## PbO (#62), atomically thin sheet, 4 layers
BEEF-vdW results
electron affinity: 2.82 eV

## Fe2Ru3Co4Ni (Pm)
GGA-PBEsol results
density of states within about 0.4 eV of the Fermi level: 1.320 states/eV per atom
spin polarisation near the Fermi level: -5.84 %
largest spin moment on one atom: 2.430 μB

## SrPdSb (I41md), (100) surface, 9.0 Å film
HSE results
calculated band gap: 0.00 eV

## NiSnSb₂ (11-20) (#156), 6.1 Å film
PBEsol+DMFT results
calculated band gap: 0.00 eV